DFT results

compound; system; theory; result
transition state for the gas-phase protolysis reaction BBr2OCH3 + CH3OH → BBr(OCH3)2 + HBr; S = 0 pathway; ωB97X-D3(BJ); "distance between the H and Br atoms of the bond being made 1.86 angstrom; Mayer bond order of the incipient H···Br bond 0.40"
pre-reactive complex for the protonolysis reaction BBr3 + (CH3)2NNH2 → BBr2NHN(CH3)2 + HBr in the gas phase; spin singlet; ωB97X-D3(BJ); "H–Br separation for the bond created by the reaction 2.63 angstrom; H-Br MBO (bond formed on reaction) 0.04"